With ωB97M-V//ωB97X-D3(BJ), we obtain for gaseous MgH(NiPr2) (name: (diisopropylamido)hydridomagnesium) (remark: the ion is at best metastable) a Mg 3s weight in the excess-electron MO of the relaxed anion of 41 %, a H 1s weight in the excess-electron MO of the relaxed anion of 14 %, a residual weight of the relaxed anion's extra-electron orbital after projecting out the occupied free-atom shells of 38 % and a root-mean-square radius of the excess electron's orbital at the optimized anion geometry of 2.7 Å.
With DD-PBE0 on HSE06 geometries, we obtain for mercury incorporated on the silicon sublattice (Hg_Si) in 4H-silicon carbide (4H polytype, charge -1, spin 1/2, on the hexagonal site of Si, about C1 symmetry, nucleus: C with 3 Si at 1.82 to 1.85 Å and 1 Hg at 2.17 Å, 3.51 Å from the atom with the most spin) a carbon-13 contact hyperfine coupling of 14.7 MHz, a ¹³C anisotropic hyperfine parameter b (A∥ = a + 2b) of 18.9 MHz and an atomic spin population (Voronoi partitioning) of 0.188 electrons.
With RPBE ΔSCF on r2SCAN+rVV10 geometries, we obtain for a surface O atom (bonded to Ru, and to Ti of the adsorbate; 0.8 Å above the adsorbate-free surface's top heavy atom) beside reacted TiBr4 (split into Br3Ti (on O and Ru) and Br (on Ru)) on (2×2)-O/Ru(0001) (0.25 ML, hcp hollow) (coverage 0.99 per nm²) (remark: its lab check passed, but had no case like this; other products may be lower) an EB(O 1s) (EF = 0, calibrated to one experimental line) of 529.74 eV.
Calculations on the adsorbed product of the step O-H* + O-Ta(NMe2)4* → (O)2Ta(NMe2)3* + HNMe2 (earlier: Ta(NMe2)5 binds at O-H and loses NMe2 as HNMe2) on amorphous SiO2 with 4.1 OH per nm² (coverage 0.69 per nm²) with r2SCAN on r2SCAN+rVV10 geometries (remark: one small patch, and a learned potential made the glass; the surface is metastable, as it has a lower form; the product may have lower forms) yield a ΔVL on adsorption with respect to the adsorbate-free substrate of -0.60 eV.
With r²SCAN, we obtain for Na on Ca's site next to Na on Ca's site in CaF2 (space group Fm-3m) (in its lowest form at each charge) (remark: the spin is unsure; not checked against measurements) a relaxation volume in charge state +1 with the Fermi level at the valence band maximum of 5.3 Å^3 and an Ω_rel for q = +1 with EF at the conduction-band minimum of 16.1 Å^3.
With LAK on r2SCAN geometries, we obtain for a Zn atom (bonded to 4 O; to 5 O without the defect; 2.85 Å from the defect) at an O vacancy (charge +2; the missing O was bonded to 1 Ga and 3 Zn; nearest metals Ga at 2.2 Å, Zn at 2.7 Å, Zn at 2.8 Å, Zn at 2.8 Å and Zn at 3.1 Å) in Ga-Zn-O in the amorphous phase (Ga:Zn at. ratio 1:1) (remark: such values missed their lab check; a learned potential made the glass; includes a lasting rearrangement of the glass) a nuclear quadrupole coupling constant C_Q of ⁶⁷Zn of -27.2 MHz.
Calculations on an O atom (bonded to 4 In; 2.84 Å from the defect) at interstitial H (charge -1; as a hydroxyl; nearest metals In at 2.5 Å, In at 2.6 Å, In at 2.7 Å, In at 2.8 Å and In at 2.9 Å) in In2O3 with an amorphous structure with r²SCAN (remark: not checked against measurements; a learned potential made the glass; it may ionize in a larger cell; metals trap two of the electrons, and in HSE06 such forms are almost never as stable as charge +1; includes a lasting rearrangement of the glass; without the cell's charged background, about 0.2 eV higher per unit of positive charge; with the core hole its sign may differ) yield an initial-state contribution to the O 1s binding energy shift from the average over O atoms in the defect-free film of -0.05 eV and an initial-state oxygen 1s core-electron binding energy minus that of the same atom without the defect of 0.06 eV.
Calculations on the ligand transfer F* + AlCl(CH3)2 → CH3* + AlFCl(CH3), which hands CH3 to the added Zr atom (originally bonded to 6 F) on β-ZrF4(100) with one additional formula unit of ZrF4 (1.54 nm² cell) with transition-state theory on rev-vdW-DF2//r2SCAN+rVV10 (remark: r2SCAN+rVV10 missed its lab check on barriers; a higher saddle may lie on the way; a lower path may exist; a surface atom is also pulled from its site; the products lie above the transition state) yield a common logarithm of the reaction frequency per free site in s⁻¹ at 250 °C, gas supplied at 1 Torr of -0.4, a common logarithm of the reaction frequency per free site in s⁻¹ at 350 °C, gas supplied at 1 Torr of -0.7, a common logarithm of the elementary-step rate constant in s⁻¹ at 150 °C, referenced to the adsorbed state of -1.8, a common logarithm of the elementary-step rate constant in s⁻¹ at 250 °C, referenced to the adsorbed state of 0.7 and a common logarithm of the elementary-step rate constant in s⁻¹ at 350 °C, referenced to the adsorbed state of 2.3.
With PBE0-D3(BJ)/SMD//B3LYP-D4, we obtain for the aqueous cleavage of the Si-H bond of SiF3-H by OH⁻ with N(CH3)4⁺ (3 further explicit waters, etchant at 1 mol/L, its parts already together, associative path) (remark: this method missed its lab check; another path, with a much lower barrier, may be taken instead) a Gibbs free energy barrier at 25 °C (largest rise from the reactants or any preceding minimum) of 93.9 kJ/mol and a log10(k_Eyring/s⁻¹) per bond at 25 °C with 1 mol/L pre-associated etchant of -3.7.
Calculations on the band of the Ga-O stretch of O bonded to Ga and Si (mixed with the Si-O stretch of O bonded to Ga and Si; 2 modes per cell) at the reacting site after the step O-H* + O-SiH3* → (O)2SiH2* + H2 (earlier: SiH3(NiPr2) binds at O-H and loses NiPr2 as HNiPr2) on a-InGaZnO4 with 6.9 surface OH sites per nm² (1.2 nm² cell) with rev-vdW-DF2 (remark: one small patch, and a learned potential made the glass; the product may have lower forms) yield a d_avg of the bonds involved in the stretching mode of 1.813 Å.
Calculations on Ba on Zr's site in monoclinic ZrO2 (space group P21/c) (net spin 0 μB at charge 0 and 1 μB at charge -1) with HSE (remark: one charge is never the lowest (negative U); the host also self-traps holes; from an extrapolated curve; such barriers missed their lab check, and real ones can be far lower) yield a classical thermal barrier for hole capture from the 1D configuration-coordinate model, starting charge state -1 of 0.11 eV and a non-radiative hole-capture barrier by Marcus theory, starting from charge state -1 of 0.17 eV.
With LAK on r2SCAN geometries, we obtain for an O atom (of a hydroxyl; neighbours Zn at 2.12 Å (which has 5 O), In at 2.18 Å (5 O), In at 2.34 Å (6 O); H at 0.987 Å; 0.99 Å from the defect) at interstitial H (charge +1; as a hydroxyl; nearest metals In at 2.5 Å, Zn at 2.5 Å, In at 2.6 Å, In at 2.8 Å and In at 3.0 Å) in amorphous In-Ga-Zn oxide (In:Ga:Zn = 4:1:1) (remark: such values missed their lab check; a learned potential made the glass) a ¹⁷O quadrupolar coupling constant C_Q of -4.73 MHz and an EFG asymmetry parameter η of 0.52.
With PBEsol on rescaled r2SCAN geometries, we obtain for a chlorine interstitial defect (Cl_i) in Hf (hafnium) (space group P63/mmc) (most stable site, Cl next to 6 Hf, Cl taken from Cl2 gas) (remark: not checked against measurements) a solution energy E_sol excluding zero-point energy of -0.74 eV and a ZPE-corrected solution energy (ZPE from r2SCAN) of -0.69 eV.
Calculations on the band of the Si-C stretch of CH3 bonded to Si (mixed with the wag of SiH2 bonded to C and Ge; one mode per cell) at the reacting site after the step SiH3CH3(g) → SiH2CH3* + H* (at neighbouring atoms of two dimers in one row (bare Ge and bare Ge)) on clean Si(001)-2×1 (2.4 nm² cell) with r2SCAN+rVV10 (remark: the product may have lower forms) yield a share of the assigned vibration in the band of 79 %.
Calculations on an O atom (bonded to 2 In and 1 Ga; 3.23 Å from the defect) at an O vacancy (charge +2; the missing O was bonded to 2 In and 2 Zn; nearest metals Zn at 1.8 Å, Zn at 2.0 Å, In at 2.4 Å, In at 2.4 Å and Ga at 3.1 Å) in amorphous In-Ga-Zn oxide (In:Ga:Zn = 5:1:3) with r²SCAN (remark: not checked against measurements; a learned potential made the glass; includes a lasting rearrangement of the glass; without the cell's charged background, about 0.2 eV higher per unit of positive charge; with the core hole its sign may differ) yield an initial-state contribution to the O 1s binding energy shift from the average over O atoms in the defect-free film of -0.22 eV and an initial-state oxygen 1s core-electron binding energy minus that of the same atom without the defect of -0.37 eV.
Calculations on the bond-breaking step CH3CHCH2* → CH2CHCH2* + hydrogen adatom on iridium (211) with a preadsorbed CO density of 7.3 nm⁻² (1.09 nm² cell) with harmonic transition-state theory on RPBE//rev-vdW-DF2 (remark: the layer rearranges into a higher form than its reference, and a lower one may exist; the layer has a lower arrangement that the search missed; the barrier may be too high, as the path starts above the reactants' lowest state) yield a log10 k_fwd (s⁻¹) at 200 °C of 7.2, a log10 k_fwd (s⁻¹) at 300 °C of 8.1 and a log10 k_fwd (s⁻¹) at 400 °C of 8.8.